Calculated properties

Crystal	Symmetry	System	Theory	Remark	Result
sodium niobium selenide (NaNb6Se8)	I-42m	-	r²SCAN	-	calculated density 6.57 g/cm3; E_compound − E_competing phases 463 meV per atom; crystal binding energy relative to isolated atoms 4.58 eV/atom; electronic DOS g(E_F) 0.55 per eV per atom
barium technetium oxide (BaTcO3)	Pm-3m	-	r²SCAN	-	shear modulus 104 GPa; elastic modulus 263 GPa
FeMnO5P	Pnma	-	r²SCAN	-	shear modulus 41 GPa; elastic modulus 112 GPa
bismuth iron oxide (BiFeO4)	I41md	-	r2SCAN+U	-	heat of formation -1.26 eV/atom
Ba5Bi2S6Te2	P-3m1	-	r2SCAN+rVV10	-	computed energy band gap 0.86 eV
AlTaO4	Pbcn	-	G0W0 with the Bethe-Salpeter equation (from r2SCAN)	-	lowest zero-momentum exciton energy E_X (G0W0/BSE) 5.10 eV; computed exciton binding energy included in the optical gap 0.54 eV
Tb2Se3 (terbium sesquiselenide)	Pnma	-	a photovoltaic cell's simulation (drift-diffusion, with HSE06's gap and AMSET on r2SCAN's bands)	-	photovoltaic efficiency η in sunlight 1.91 %; fill factor (FF) under sunlight 48 %; short-circuit photocurrent normalised to incident solar power 246 mA/W; open-circuit voltage (V_OC) in sunlight 0.16 V
AsS3Sc4	I4/mmm	-	PBEsol	-	bulk modulus B_0 105 GPa
potassium indium tin oxide (K2In2SnO6)	Cmcm	-	r²SCAN	-	mean atomic volume 15.5 A^3/atom
V12FeGe3	Pmmm	-	r²SCAN	-	largest local moment 1.67 Bohr magnetons; saturation magnetic polarisation J_s 0.04 T; Fermi-level spin polarization magnitude 9 %; energy by which FM order is favored over the best competing order 5 meV per magnetic atom
(011)-oriented BaCaO12P4 surface	P21/c	-	r2SCAN+rVV10	perhaps lowered by a distortion	E_surf 0.70 J m-2
calcium tungsten molybdenum oxide (Ca2WMoO8)	I-4	-	r²SCAN	-	calculated density 5.20 g/cm3; E_compound − E_competing phases 0 meV per atom; crystal binding energy relative to isolated atoms 6.19 eV/atom
chalcopyrite lithium aluminum ditelluride	-	-	HSE06	-	computed energy band gap 3.13 eV
MnCo3Si4	R3	-	r²SCAN	-	bulk modulus B_0 229 GPa
Ruddlesden-Popper Fe3O10Sr4	-	-	r2SCAN+U	-	shear modulus 85 GPa; elastic modulus 214 GPa
Hf2TiN	Immm	double counting: fixed, bands: r2scan, kelvin: 600	r2SCAN+DMFT at 600 K with a fixed double counting	-	relative DMFT spectral weight of the magnetic ions at the poorer gap edge (taken as 0 for no gap or a gap set by a wide band) 0.00 %